Computed values

m-HfO2, N(i)–Ta(Hf) complex, charge -3, spin 1/2, about C1 symmetry, nucleus: Hf with 7 O at 2.03 to 2.60 Å and 1 N at 2.23 Å, 3.42 Å from the atom with the most spin by DD-PBE0 on HSE06 geometries => net spin on the atom (in its Voronoi cell) 0.020 electrons